DFT results

[r²SCAN+rVV10] ZrMo2Se6 (space group No. 163): density of states within about 0.4 eV of the Fermi level = 0.500 states/eV per atom
[DFT (LDA)] Ba4PBiO (space group I4mm) (remark: doubtful: it includes the strain energy of another functional's geometry): formation energy = -1.67 eV/atom
[DFT-PBEsol] Nb4CoRh3 (space group No. 42) (remark: doubtful: the cell and its end members may not have kept one structure): energy of mixing from NbRh and NbCo in the Pmma structure = 24.79 meV/atom
[vdW-DF-cx] Ba2Au4In3Sb (space group No. 115): density of states within about 0.4 eV of the Fermi level = 0.512 states/eV per atom
[DFT-PBEsol] Sr2LaCu9 (space group No. 12), Zn_Cu center (site 3 of 3), 1 in 27: density of states within about 0.4 eV of the Fermi level = 0.525 states/eV per atom
[DFT-PBEsol] lanthanum cobaltite (100) surface (space group No. 62), 10.6 Å film: density of states within about 0.2 eV of the Fermi level = 0.621 states/eV per atom, spin polarisation near the Fermi level = -65.94 %, largest spin moment on one atom = 1.498 μB
[SevenNet-l3i5 (machine-learned potential)] Ba2CaTaO6 (space group C2/m), neutral Ba vacancy, 30-atom cell, from the pure elements: formation energy = 7.95 eV
[optB88-vdW] LaPdSn2 (001) surface (space group No. 63), 6.9 Å film: work function = 4.02 eV
[DFT (LDA)] Ba4In4AsP3 (space group No. 6) (remark: doubtful: it includes the strain energy of another functional's geometry): formation energy = -0.85 eV/atom
[MS1] Pd3Se2 (0001) surface (space group No. 155), 13.0 Å film (remark: doubtful: it includes the strain energy of another functional's geometry): surface energy = 1.03 J/m2
[LDA (VWN)] CoCu4, thin (0001)-oriented layer, about 10 Å thick ({111} on the underlying cubic axes), with Fe for the outermost Cu: density of states within about 0.2 eV of the Fermi level = 1.149 states/eV per atom, spin polarisation near the Fermi level = -53.48 %, largest spin moment on one atom = 2.380 μB
[DFT-HSE06] Pt2CuIn4 (space group R-3m), (10-11) surface, 11.0 Å film: work function = 3.91 eV
[HSE12] Sr2Pd4Sn3As (space group No. 115): density of states within about 0.4 eV of the Fermi level = 0.387 states/eV per atom
[DFT-PBEsol] InGa3 (100) surface (space group No. 139), 6.1 Å film: surface energy = 0.61 J/m2
[DFT-PBEsol] SnSbTe3 (space group No. 11): density of states within about 0.2 eV of the Fermi level = 0.473 states/eV per atom
[DFT-PBEsol] Ag2Cu2TeO6, thin (010)-oriented layer, about 9 Å thick (on the ordered crystal's own axes), with Co for the outermost Cu: ionization energy = 4.84 eV
[optPBE-vdW] KAlS2 (space group No. 15), neutral V_K center, 32-atom cell, from the pure elements (remark: doubtful: it includes the strain energy of another functional's geometry): formation energy = 3.83 eV
[HISS+SOC] IrZn8, thin (100)-oriented layer, about 8 Å thick ({110} on the underlying cubic axes), with Cd for the outermost Zn: calculated band gap = 0.00 eV
[PET-OMat-S (machine-learned potential)] Ba3Sr2CaPd3Ag3 (space group C2): formation energy = -0.43 eV/atom
[DFT-r2SCAN] Zr3Ni4Si2 (10-10) surface (space group No. 189), 21.8 Å film: surface energy = 2.29 J/m2
[BLYP] BaCaNi4Ge2 (11-20) surface (space group No. 187), 10.2 Å film: calculated band gap = 0.00 eV
[DFT-HSE06] AcAt3 (0001) surface (space group No. 176), 12.3 Å film: mean distance to the nearest neighbour = 3.441 Å, distance between the film's outermost nuclei = 10.58 Å, shortest distance between two atoms = 3.379 Å
[DFT-PBEsol] Sr6RhGa2 (space group No. 157), Pb_Ga center, 1 in 6: density of states within about 0.4 eV of the Fermi level = 0.741 states/eV per atom
[DFT-HSE06] rubidium magnesium chloride (space group No. 221), neutral V_Cl center, 40-atom cell, from the pure elements: formation energy = 4.53 eV